α-cristobalite SiO2(101) with 4.9 single silanols per nm², etch step (*CH2)SiF(CH3)2 + HF(g) → *CH3 + SiF2(CH3)2(g) (HF breaking the last Si-C back bond), 1.63 nm² cell; transition-state theory on r²SCAN+rVV10 (remark: this method missed its lab check on barriers); log₁₀[r(1 Torr, 25 °C)/s⁻¹] for reaction from the gas phase (r per free site) -15.6; log₁₀[r(1 Torr, 250 °C)/s⁻¹] for reaction from the gas phase (r per free site) -7.7; log₁₀[r(1 Torr, 600 °C)/s⁻¹] for reaction from the gas phase (r per free site) -3.4; decadic logarithm of the barrier-crossing rate constant in s⁻¹ from the adsorbed state at 25 °C -11.3; decadic logarithm of the barrier-crossing rate constant in s⁻¹ from the adsorbed state at 250 °C -1.1; decadic logarithm of the barrier-crossing rate constant in s⁻¹ from the adsorbed state at 600 °C 4.3
hydrogen-terminated Ge(110) surface, reaction GaCl3(g) + H* → GaCl2* + HCl(g) (exchange with a surface group; the two bonds swap partners) at a surface Ge atom, 1.36 nm² cell; transition-state theory on rev-vdW-DF2//r²SCAN+rVV10 (remark: not checked against measurements); log10 of the gas-surface reaction rate in s⁻¹ per free site at a reactant gas pressure of 1 Torr and 300 °C -3.8; log10 of the gas-surface reaction rate in s⁻¹ per free site at a reactant gas pressure of 1 Torr and 400 °C -2.9; log10 of the gas-surface reaction rate in s⁻¹ per free site at a reactant gas pressure of 1 Torr and 500 °C -2.2; log k (base 10, s⁻¹) referenced to the adsorbed state, T = 300 °C 2.3; log k (base 10, s⁻¹) referenced to the adsorbed state, T = 400 °C 3.9; log k (base 10, s⁻¹) referenced to the adsorbed state, T = 500 °C 5.1
(110) surface of silicon with every outermost atom terminated by a single hydrogen atom, etch step (*Si)(*SiH)2SiI + I2(g) → (*Si)(*SiH)SiI2 + *SiHI (I2 breaking the Si-Si chain bond), 1.25 nm² cell; transition-state theory on HSE06-D3(BJ)//r²SCAN+rVV10 with a ωB97M-V cluster correction (remark: r2SCAN+rVV10 missed its lab check on barriers; a lower path may exist); log₁₀[r(1 Torr, 25 °C)/s⁻¹] for reaction from the gas phase (r per free site) -31.7; log₁₀[r(1 Torr, 250 °C)/s⁻¹] for reaction from the gas phase (r per free site) -17.6; log₁₀[r(1 Torr, 600 °C)/s⁻¹] for reaction from the gas phase (r per free site) -10.0; decadic logarithm of the barrier-crossing rate constant in s⁻¹ from the adsorbed state at 25 °C -27.1; decadic logarithm of the barrier-crossing rate constant in s⁻¹ from the adsorbed state at 250 °C -10.4; decadic logarithm of the barrier-crossing rate constant in s⁻¹ from the adsorbed state at 600 °C -1.6
bare Si0.5Ge0.5(100), with buckled dimers (p(2×2)), etch step CH3F(g) → CH3 (on 1 Ge) + F (on 1 Si) (CH3F breaking its C-F bond), 1.22 nm² cell; transition-state theory on r²SCAN+rVV10 (remark: not checked against measurements; one random arrangement of the alloy); log₁₀[r(1 Torr, 250 °C)/s⁻¹] for reaction from the gas phase (r per free site) 4.4; log₁₀[r(1 Torr, 600 °C)/s⁻¹] for reaction from the gas phase (r per free site) 3.8; decadic logarithm of the barrier-crossing rate constant in s⁻¹ from the adsorbed state at 25 °C 9.8; decadic logarithm of the barrier-crossing rate constant in s⁻¹ from the adsorbed state at 250 °C 10.9; decadic logarithm of the barrier-crossing rate constant in s⁻¹ from the adsorbed state at 600 °C 11.6